La<sub>3</sub>Cr<sub>2</sub>N<sub>6</sub> (I4/mmm), spins alternating (100) planes by PBEsol → calculated VBM–CBM gap 0.00 eV
PbAl<sub>2</sub>ZrO<sub>6</sub> (Amm2) by r2SCAN → calculated VBM–CBM gap 3.63 eV
Nb<sub>2</sub>BiS<sub>6</sub> (C2/m) by optB88-vdW → calculated VBM–CBM gap 0.00 eV
C4H3F2N (Pbca), at 2 GPa by r2SCAN+D3(BJ) → calculated VBM–CBM gap 3.65 eV